DFT results

V_O with H and F added, near the amorphous SiO2/amorphous InGaZnO4 interface (depth in a-InGaZnO4 = 1.2 Å, relative to interface 2) was studied in HISS (remark: one site in one model; one charge is only metastable; the glass itself may hold the carrier; the same calculation in HSE06 missed its lab check), where its E_t − E_v (+2/+1), a-InGaZnO4 equals 4.27 eV.